{"formula": "HfO2 with a four-coordinated vacancy next to lanthanum under Δμ(O) = −3 eV conditions", "xc": "DFT-HSE06", "remark": "Fermi level 2 eV below the conduction edge", "formation energy [eV]": 4.03}
{"formula": "fourfold F beside Ge and Mg in ZrO2 at Δμ(O) = −3 eV", "xc": "VASP (HSE06 single points, Freysoldt)", "remark": "Fermi level 2 eV below the conduction edge", "formation energy [eV]": 1.62}
{"formula": "fourfold vacancy beside Sc in Y2O3 at Δμ(O) = −4 eV", "xc": "VASP (PBEsol, Makov-Payne)", "remark": "Fermi level 2 eV below the conduction edge", "formation energy [eV]": 1.29}